- phosphorus(III) oxide (P4O6) [P21/m], (1 0 -1) surface plane: r2SCAN+rVV10 surface energy 0.12 J/m2
- NiSbSe [P213], (2 0 1) surface plane, no spin: r2SCAN+rVV10 surface energy 0.83 J/m2